DFT results

## fcc Cu(100) with an ordered adlayer of one O atom per two primitive surface cells, c(2×2) pattern, 13 Å² surface cell
DFT (r2SCAN) results
remark: not checked against measurements; the layer's order was imposed
fraction of reflected electrons with conserved in-plane wavevector: 0.93
fraction of electrons undergoing interband reflection: 0.00

## (110) surface of fluorite PtAl2 with one H adatom per cell, surface cell area 148 Å²
DFT (r2SCAN) results
remark: not checked against measurements
fraction of reflected electrons with conserved in-plane wavevector: 0.85
fraction of electrons undergoing interband reflection: 0.26

## C54 TiSi2(001) with 8.3 H atoms per nm², deposited at random and annealed, mean of 2 samples, 157 Å² surface cell, with a the shortest axis and c the longest
DFT (r2SCAN) results
remark: not checked against measurements; the bare face reconstructs in this cell
fraction of reflected electrons with conserved in-plane wavevector: 0.30
fraction of electrons undergoing interband reflection: 0.54

## fcc copper (111) surface beneath a thin melt-quenched layer of Cu2O, layer with 41 atoms nm⁻², mean of 2 structures, cell cross-section 89 Å²
DFT (r2SCAN) results
remark: not checked against measurements; a learned potential made the layer
fraction of reflected electrons with conserved in-plane wavevector: 0.38
fraction of electrons undergoing interband reflection: 0.00

## Si-terminated fluorite NiSi2(111) under a thin melt-quenched SiC layer, adlayer density 44 atoms/nm², ensemble average of 2 samples, crystal truncated with its outer layer 0.78 Å above the (Ni) layer directly beneath, 2D cell area 151 Å²
DFT (r2SCAN) results
remark: not checked against measurements; a learned potential made the layer
fraction of reflected electrons with conserved in-plane wavevector: 0.51
fraction of electrons undergoing interband reflection: 0.40

## carbon adsorption system on bcc molybdenum (111) with one adsorbed atom per cell, surface cell area 155 Å²
DFT (r2SCAN) results
remark: not checked against measurements
fraction of reflected electrons with conserved in-plane wavevector: 0.75
fraction of electrons undergoing interband reflection: 0.46

## thin melt-quenched Ta film on fcc Cu(100), layer with 26 atoms nm⁻², mean of 2 structures, cell cross-section 102 Å²
DFT (r2SCAN) results
remark: not checked against measurements; a learned potential made the layer; so thin a layer can crystallize, which makes the result depend on the cell
fraction of reflected electrons with conserved in-plane wavevector: 0.22
fraction of electrons undergoing interband reflection: 0.00

## Pmmn Cu3Al(100) with one adsorbed H atom per cell, 92 Å² surface cell, with the a axis shorter than b
DFT (r2SCAN) results
remark: not checked against measurements
fraction of reflected electrons with conserved in-plane wavevector: 0.84
fraction of electrons undergoing interband reflection: 0.21

## CsCl-type OsAl(110) under a thin melt-quenched SiO2 layer, layer of 38 atoms per nm², mean of 2 samples, 102 Å² surface cell
DFT (r2SCAN) results
remark: not checked against measurements; a learned potential made the layer; the bare face reconstructs in this cell
fraction of reflected electrons with conserved in-plane wavevector: 0.41
fraction of electrons undergoing interband reflection: 0.46

## hcp Ru(0001) with a thin RuO2 capping layer generated by melt-quench, layer with 41 atoms nm⁻², mean of 2 structures, cell cross-section 101 Å²
DFT (r2SCAN) results
remark: not checked against measurements; a learned potential made the layer
fraction of reflected electrons with conserved in-plane wavevector: 0.35
fraction of electrons undergoing interband reflection: 0.51

## CoSi2(100) (CaF2 structure type, Si termination) + 1 adsorbed F atom per surface unit of the calculation, surface cell area 113 Å²
DFT (r2SCAN) results
remark: not checked against measurements; the bare face reconstructs in this cell
fraction of reflected electrons with conserved in-plane wavevector: 0.45
fraction of electrons undergoing interband reflection: 0.47

## fcc Ir(111) roughened by 0.75 monolayer of its own atoms on random lattice sites, mean of 2 samples, 102 Å² surface cell
DFT (r2SCAN) results
remark: not checked against measurements
fraction of reflected electrons with conserved in-plane wavevector: 0.28
fraction of electrons undergoing interband reflection: 0.49

## (100)-oriented θ-CuAl2 surface ending in a layer of Al and bearing a single F adatom in each cell, as-cut d_12 = 1.09 Å, second layer (Al), 115 Å² surface cell
DFT (r2SCAN) results
remark: not checked against measurements; the bare face reconstructs in this cell
fraction of reflected electrons with conserved in-plane wavevector: 0.69
fraction of electrons undergoing interband reflection: 0.26

## fcc Rh(111) with one adsorbed Si atom per cell, 100 Å² surface cell
DFT (r2SCAN) results
remark: not checked against measurements
fraction of reflected electrons with conserved in-plane wavevector: 0.69
fraction of electrons undergoing interband reflection: 0.36

## Pd/Si-terminated Fe2P-type Pd2Si(0001) under a thin melt-quenched SiO2 layer, layer of 39 atoms per nm², mean of 2 samples, cut with its top layer 1.75 Å above the next (Pd/Si) layer, termination variant 1, 145 Å² surface cell
DFT (r2SCAN) results
remark: not checked against measurements; a learned potential made the layer
fraction of reflected electrons with conserved in-plane wavevector: 0.51
fraction of electrons undergoing interband reflection: 0.40

## hcp Ru(10-10) with 7.6 nm⁻² of C, randomly deposited and then annealed, mean of 2 samples, cut with its top layer 0.78 Å above the next, 92 Å² surface cell
DFT (r2SCAN) results
remark: not checked against measurements
fraction of reflected electrons with conserved in-plane wavevector: 0.37
fraction of electrons undergoing interband reflection: 0.59

## thin melt-quenched Ru film on fcc Rh(111), layer with 32 atoms nm⁻², mean of 2 structures, cell cross-section 100 Å²
DFT (r2SCAN) results
remark: not checked against measurements; a learned potential made the layer; so thin a layer can crystallize, which makes the result depend on the cell
fraction of reflected electrons with conserved in-plane wavevector: 1
fraction of electrons undergoing interband reflection: 0.33

## P-3m1 Pt2Al3(01-12) with 15.9 O atoms per nm², deposited at random and annealed, mean of 2 samples, 151 Å² surface cell
DFT (r2SCAN) results
remark: not checked against measurements
fraction of reflected electrons with conserved in-plane wavevector: 0.45
fraction of electrons undergoing interband reflection: 0.58

## one fluorine atom per cell adsorbed on CsCl-type RuSi(110), surface cell area 96 Å²
DFT (r2SCAN) results
remark: not checked against measurements; a wider cell would probably scatter more
fraction of reflected electrons with conserved in-plane wavevector: 0.95
fraction of electrons undergoing interband reflection: 0.16

## fcc Al(100) with one adsorbed F atom per cell, 128 Å² surface cell
DFT (r2SCAN) results
remark: not checked against measurements
fraction of reflected electrons with conserved in-plane wavevector: 0.89
fraction of electrons undergoing interband reflection: 0.01

## Al-terminated CsCl-type RuAl(100) with 7.7 O atoms per nm², deposited at random and annealed, averaged over 2 independent structures, in-plane cell area 142 Å²
DFT (r2SCAN) results
remark: not checked against measurements; a wider cell would probably scatter more
fraction of reflected electrons with conserved in-plane wavevector: 0.33
fraction of electrons undergoing interband reflection: 0.35

## hcp Ru(0001) with a thin SiC capping layer generated by melt-quench, layer with 43 atoms nm⁻², mean of 2 structures, cell cross-section 101 Å²
DFT (r2SCAN) results
remark: not checked against measurements; a learned potential made the layer
fraction of reflected electrons with conserved in-plane wavevector: 0.43
fraction of electrons undergoing interband reflection: 0.46

## CsCl-type RhAl(110) with 8.0 C atoms per nm², deposited at random and annealed, mean of 2 samples, 100 Å² surface cell
DFT (r2SCAN) results
remark: not checked against measurements; a wider cell would probably scatter more
fraction of reflected electrons with conserved in-plane wavevector: 0.50
fraction of electrons undergoing interband reflection: 0.34

## bcc W(110) under a thin melt-quenched Al2O3 layer, layer of 48 atoms per nm², mean of 2 samples, 114 Å² surface cell
DFT (r2SCAN) results
remark: not checked against measurements; a learned potential made the layer
fraction of reflected electrons with conserved in-plane wavevector: 0.48
fraction of electrons undergoing interband reflection: 0.31

## Os2Al3-type Ru2Al3 with its (110) face coated by a thin layer of melt-quenched SiO2, layer with 39 atoms nm⁻², mean of 2 structures, cell cross-section 155 Å²
DFT (r2SCAN) results
remark: not checked against measurements; a learned potential made the layer
fraction of reflected electrons with conserved in-plane wavevector: 0.43
fraction of electrons undergoing interband reflection: 0.49

## I4/mmm Pt2Si(112) with 14.6 O atoms per nm², deposited at random and annealed, mean of 2 samples, 137 Å² surface cell
DFT (r2SCAN) results
remark: not checked against measurements
fraction of reflected electrons with conserved in-plane wavevector: 0.44
fraction of electrons undergoing interband reflection: 0.35

## MnP-type RhSi(010) with one adsorbed H atom per cell, 142 Å² surface cell
DFT (r2SCAN) results
remark: not checked against measurements
fraction of reflected electrons with conserved in-plane wavevector: 0.93
fraction of electrons undergoing interband reflection: 0.33

## one nitrogen atom per cell adsorbed on MnP-type NiSi(010), surface cell area 114 Å²
DFT (r2SCAN) results
remark: not checked against measurements
fraction of reflected electrons with conserved in-plane wavevector: 0.58
fraction of electrons undergoing interband reflection: 0.45